Simulation summary

monoclinic-phase HfO2 (-111), bare prior to replacing O with 2 Cl (0.8 per square nanometre), recoil ejection of Hf from the surface, kick along the outward normal to the Hf atom, which has 5 Hf-O and 2 Hf-Cl bonds to the surface and lies 1.77 Å below the highest atom, 1.31 nm² cell at 0 K, one trajectory after a recoil of 25.53 eV, the departing fragment being the kicked atoms with any ligands that hung on them, less any that have broken away; r2SCAN molecular dynamics; KE_⊥ of the departing fragment at 107.06 fs 2.12 eV; KE_⊥ of the departing fragment at 143.96 fs 1.29 eV; KE_⊥ of the departing fragment at 184.58 fs 2.28 eV
aluminium nitride, substitutional beryllium on the aluminum site neighboring a hydrogen interstitial, total magnetization (μB): 1 for q = -1, 0 for q = -2; HISS (remark: one charge is never the lowest (negative U); the pair isn't bound at some charges; such values missed their lab check); PL band width W(0 K) for electron capture by the -1 state 0.89 eV; emission bandwidth at 0 K for hole capture by a center of charge -2 0.69 eV
isolated V adatom on the bare GaN(10-10) surface; transition-state theory on rev-vdW-DF2 with r2SCAN+rVV10's prefactor (remark: the same calculation in r2SCAN+rVV10 missed its lab check on barriers; the adatom is metastable, as it's lower once it enters or rearranges the surface; assumes that the spin changes freely along the path; functionals disagree on its spin); hop frequency per pathway in the second easiest direction at 25 °C 1.9e-29 s⁻¹; hop frequency per pathway in the second easiest direction at 100 °C 5.3e-21 s⁻¹; hop frequency per pathway in the second easiest direction at 250 °C 2.2e-11 s⁻¹; hop frequency per pathway in the second easiest direction at 400 °C 4.8e-06 s⁻¹
rhombohedral diantimony tritelluride in R-3m, rhombohedral, substitutional rhenium on the antimony site; HSE06; distance between Re and its nearest neighbor Te in the +1 charge state 2.74 Å; off-center displacement of Re (charge state +1) 0.28 Å; distance between Re and its nearest neighbor Te in the 0 charge state 2.70 Å; off-center displacement of Re (charge state 0) 0.24 Å; distance between Re and its nearest neighbor Te in the -1 charge state 2.68 Å; off-center displacement of Re (charge state -1) 0.22 Å